Ru(C2H5)Cp(CO)2 adsorbed on Ru(0001) precovered with 10.1 O per nm², surface cell area 1.59 nm²
functional: rev-vdW-DF2
remark: this method missed its lab check on clean surfaces
energy of adsorption (negative = exothermic): -1.11 eV
change in E<sub>ads</sub> with respect to the pristine surface (positive = less strongly bound): 1.70 eV

aniline adsorbed on amorphous HfO2 with 6.7 F per nm², coverage 0.84 per nm², intact
functional: r2SCAN+rVV10
remark: not checked against measurements; one small patch, and a learned potential made the glass; the surface is metastable, as it has a lower form
adsorption energy, defined as E(adsorbate/surface) − E(surface) − E(free adsorbate): -1.63 eV

Mo(CO)6 adsorbed on H-terminated Si(111), with one H on each top Si atom, coverage 0.87 per nm², intact
functional: RPBE-D3//r2SCAN+rVV10
remark: not checked against measurements
adsorption energy, defined as E(adsorbate/surface) − E(surface) − E(free adsorbate): -0.32 eV

NH<sub>2</sub> on H-terminated diamond(100)-(2×1), one H per dimer atom, undissociated, 0.99 molecules/nm²
functional: RPBE-D3//r2SCAN+rVV10
remark: not checked against measurements
adsorption energy, defined as E(adsorbate/surface) − E(surface) − E(free adsorbate): -0.18 eV

N<sub>2</sub>O adsorbed on a β-Si<sub>3</sub>N<sub>4</sub>(0001) surface terminated with 6.0 OH nm⁻² and 6.0 NH nm⁻², undissociated, 0.67 molecules/nm²
functional: rev-vdW-DF2//r2SCAN+rVV10
remark: not checked against measurements; the surface is metastable, as it has a lower form
adsorption energy, defined as E(adsorbate/surface) − E(surface) − E(free adsorbate): -0.22 eV

H<sub>2</sub>O<sub>2</sub> adsorbed on 4H-SiC(0001) with monolayer H termination of the top Si atoms, undissociated, 1.02 molecules/nm²
functional: ωB97M-V//r2SCAN+rVV10
remark: not checked against measurements; at best metastable, as a reacted form is lower in r2SCAN+rVV10
adsorption energy, defined as E(adsorbate/surface) − E(surface) − E(free adsorbate): -0.17 eV

SiH2(NEt2)2 adsorbed on Si0.5Ge0.5(100)-(2×1), with one H on each dimer atom, undissociated, 0.41 molecules/nm²
functional: r2SCAN+rVV10
remark: not checked against measurements; one random arrangement of the alloy
adsorption energy, defined as E(adsorbate/surface) − E(surface) − E(free adsorbate): -0.60 eV

EtCpH adsorbed on α-cristobalite SiO2(101) with 4.9 single silanols per nm², coverage 0.61 per nm², intact
functional: ωB97M-V//r2SCAN+rVV10
remark: the same calculation in r2SCAN+rVV10 missed its lab check
adsorption energy, defined as E(adsorbate/surface) − E(surface) − E(free adsorbate): -0.73 eV